First-principles data

| Crystal | Symmetry | System | Theory | Remark | Surface energy [J/m²] |
|---|---|---|---|---|---|
| rhombohedral barium bismuth oxide (11-20) surface | - | 12.4 Å thick film | DFT (r2SCAN) | - | 0.63 |
| Ba2BrInO3 (100) surface | P4/nmm, no. 129 | 10.6 Å thick film | DFT (r2SCAN) | - | 0.73 |
| Ni2InSn2 | Pmmn | (100) surface, 6.6 Å film | r2SCAN+rVV10 | - | 0.99 |
| Ca5Ag4Zn | P4/mmm | (101) surface, 14.3 Å film | DFT (PBEsol) | - | 0.89 |
| Y3Ag2Al | P-3m1 | (10-10) surface, 13.1 Å film | PET-OMat-S (machine-learned potential) | - | 0.98 |
| GaIn3Te4 (11-20) surface | R-3m, no. 166 | 6.4 Å thick film | PET-MAD-S 1.6 (machine-learned potential) | - | 0.35 |
| Nb8Ta (100) surface | I4/mmm, no. 139 | 14.7 Å thick film | hybrid DFT (HSE06) | doubtful: it includes the strain energy of another functional's geometry | 2.38 |
| CuFe2S3 (010) surface | Pnma, no. 62 | 4.8 Å thick film | hybrid DFT (HSE06) | doubtful: it includes the strain energy of another functional's geometry | 0.68 |
| TiTaMo2 | P4mm | (110) surface, 6.7 Å film | DFT (PBEsol) | - | 2.75 |
| Rb2TeO2F4 | C2/m | (110) surface, 5.2 Å film | SevenNet-l3i5 (machine-learned potential) | - | 0.17 |
| IrKS2 (11-20) surface | R3m, no. 160 | 9.2 Å thick film | DFT (PBEsol) | - | 0.97 |
| CoRu2Sc3 (010) surface | Cmmm, no. 65 | 6.6 Å thick film | DFT (PBEsol) | - | 2.22 |